{"compound": "Ti5WRu6", "space_group": "#71", "system": "(001) facet, 19.4 Å slab", "method": "DFT-LDA", "workfunction [eV]": 4.32}
{"compound": "NbCr2Se6", "system": "neutral Nb-on-Cr antisite in a sheet, 27-atom cell", "method": "DFT (r2SCAN)", "workfunction [eV]": 5.35}
{"compound": "NbAu2Ag", "space_group": "#123", "method": "DFT (PBEsol)", "Debye characteristic temperature from elastic data [K]": 242.5}
{"compound": "Cs2Ag2CrTe4", "space_group": "#12", "method": "AM05", "density of states N(E) averaged over approximately EF ± 0.4 eV [states/eV per atom]": 0.459, "spin polarization ratio near the Fermi energy [%]": 20.64, "maximum local spin moment [Bohr magnetons]": 3.220}
{"compound": "Li3MoO3F3", "space_group": "#146", "method": "DFT (PBEsol)", "mass per unit volume [g/cm3]": 3.617, "average nearest-neighbor distance ⟨dNN⟩ [angstrom]": 1.889, "unit cell dimension a [angstrom]": 5.046, "c-axis length [angstrom]": 13.85, "mean separation ⟨d⟩ between lithium and its 6 closest neighbors [angstrom]": 2.081}
{"compound": "ordered CaLi4As1.5P0.5", "space_group": "#6", "method": "DFT (r2SCAN)", "E_f [eV/atom]": -1.00}
{"compound": "BaCuGa3", "space_group": "#107", "system": "(100) facet, 4.4 Å slab", "method": "DFT (PBEsol)", "density of states N(E) averaged over approximately EF ± 0.2 eV [states/eV per atom]": 0.737}
{"compound": "MnFe2Co", "space_group": "P-6m2", "system": "(11-20) surface, 4.9 Å film", "method": "DFT (r2SCAN)", "density of states N(E) averaged over approximately EF ± 0.2 eV [states/eV per atom]": 0.779, "spin polarization ratio near the Fermi energy [%]": -52.86, "maximum local spin moment [Bohr magnetons]": 4.228}
{"compound": "lanthanum orthovanadate", "space_group": "#88", "system": "(001) facet, 5.9 Å slab", "method": "DFT-LDA", "ionization potential (IP) [eV]": 7.06}
{"compound": "NbMnAs", "space_group": "P-62m", "system": "(10-10) surface, 11.1 Å film", "method": "HSE12s", "remark": "not the ground state; doubtful: it includes the strain energy of another functional's geometry", "γ_surf [J m-2]": 1.34}
{"compound": "K2YSbTe4", "space_group": "#10", "system": "neutral Y vacancy, 32-atom supercell", "method": "DFT (r2SCAN)", "mean outward NN displacement Δr around the defect [angstrom]": 0.049, "max. displacement of host atoms [angstrom]": 0.181}
{"compound": "CoCu5Sn6", "space_group": "R-3", "method": "HISS", "density of states N(E) averaged over approximately EF ± 0.4 eV [states/eV per atom]": 0.319}
{"compound": "BeHfSi", "space_group": "P63/mmc", "system": "(11-20) surface, 5.5 Å film", "method": "LAK", "workfunction [eV]": 4.36}
{"compound": "LaHfCo10", "space_group": "#47", "system": "neutral interstitial La, 24-atom supercell", "method": "DFT (r2SCAN)", "density of states N(E) averaged over approximately EF ± 0.4 eV [states/eV per atom]": 0.904, "spin polarization ratio near the Fermi energy [%]": -53.03, "total spin moment ms of the cell [Bohr magnetons]": 28.54, "maximum local spin moment [Bohr magnetons]": 1.876}
{"compound": "TiSi2C3", "space_group": "#156", "system": "(11-20) facet, 4.7 Å slab", "method": "DFT (PBEsol)", "γ_surf [J m-2]": 2.54}
{"compound": "VCoSi", "space_group": "#166", "system": "(11-20) facet, 5.6 Å slab", "method": "DFT (r2SCAN)", "maximum local spin moment [Bohr magnetons]": 2.064}
{"compound": "Hf8CN7", "space_group": "#10", "system": "neutral interstitial N, pure-element reservoirs, 32-atom supercell", "method": "AM05", "remark": "doubtful: it includes the strain energy of another functional's geometry", "formation energy [eV]": 1.86}
{"compound": "NbBr2I2", "space_group": "Immm", "system": "Se substituting for Br, 1 in 12", "method": "r2SCAN+D3(BJ)", "total spin moment ms of the cell [Bohr magnetons]": 1, "maximum local spin moment [Bohr magnetons]": 0.544}
{"compound": "CoCu2Al2", "space_group": "R3m", "system": "Si substituting for Al (next to 9 Al and 3 Co), 1 in 14", "method": "DFT (r2SCAN)", "density of states N(E) averaged over approximately EF ± 0.4 eV [states/eV per atom]": 0.433, "spin polarization ratio near the Fermi energy [%]": -27.27, "maximum local spin moment [Bohr magnetons]": 1.639}
{"compound": "ilmenite cadmium metastannate", "space_group": "#148", "method": "vdW-DF3-opt2", "volume per atom [Å³ per atom]": 13.2}
{"compound": "Na2LiPSe4", "space_group": "#82", "system": "(100) facet, 3.6 Å slab", "method": "hybrid DFT (HSE06)", "theoretical bandgap [eV]": 3.00}
{"compound": "Fe3Co4NiB4", "space_group": "#38", "system": "Al replacing Co (next to 4 B, 2 Co and 9 Fe), substitution level 1/12", "method": "DFT (PBEsol)", "energy of substitution [eV]": -0.24}
{"compound": "ordered Cd0.5Zn0.5O", "space_group": "#122", "system": "Ga replacing Zn, substitution level 1/8", "method": "hybrid DFT (HSE06)", "theoretical max. energy gap near EF [eV]": 1.248, "theoretical E_LUMO − E_HOMO [eV]": 0.000}
{"compound": "Ruddlesden–Popper NaLaTiO4", "method": "MACE-MPA-0 (machine-learned potential)", "volume per atom [Å³ per atom]": 13.5}
{"compound": "vanadium trifluoride", "space_group": "#221", "system": "neutral vanadium vacancy, 32-atom host supercell, F-rich regime", "method": "r2SCAN-L", "remark": "doubtful: it includes the strain energy of another functional's geometry", "formation energy [eV]": -7.07}
{"compound": "ordered Hf0.5Ti0.5S2", "space_group": "#12", "method": "SCAN+rVV10", "remark": "doubtful", "effective mass of electrons [m0]": 0.58}
{"compound": "CuC2N3", "space_group": "Cmcm", "system": "As substituting for Cu, 1 in 6", "method": "SCAN+rVV10", "total spin moment ms of the cell [Bohr magnetons]": 2, "maximum local spin moment [Bohr magnetons]": 0.652}
{"compound": "ordered Ta1.5Nb0.5CN", "space_group": "#187", "system": "neutral Ta on the Nb site, pure-element reservoirs, 32-atom supercell", "method": "r2SCAN+SOC", "remark": "doubtful: it includes the strain energy of another functional's geometry", "formation energy [eV]": -0.08}
{"compound": "spinel Mg2VO4", "system": "Ta replacing Mg, substitution level 1/8", "method": "DFT (PBEsol)", "density of states N(E) averaged over approximately EF ± 0.4 eV [states/eV per atom]": 0.354, "spin polarization ratio near the Fermi energy [%]": 96.33, "total spin moment ms of the cell [Bohr magnetons]": 7, "maximum local spin moment [Bohr magnetons]": 1.364}
{"compound": "Bi2Fe4O9", "space_group": "Pbam", "system": "F substituting for O (site 3 of 4), 1 in 18", "method": "DFT (PBEsol)", "remark": "not the ground state", "density of states N(E) averaged over approximately EF ± 0.4 eV [states/eV per atom]": 0.568, "spin polarization ratio near the Fermi energy [%]": -62.34, "total spin moment ms of the cell [Bohr magnetons]": 34.98, "maximum local spin moment [Bohr magnetons]": 3.768}
{"compound": "NaAgCdSe2", "space_group": "#156", "system": "(11-20) facet, 8.7 Å slab", "method": "vdW-DF-cx", "electron affinity [eV]": 3.70}
{"compound": "Hf2PtSi3", "space_group": "#69", "method": "PET-OMat-S (machine-learned potential)", "bulk elastic modulus [GPa]": 157}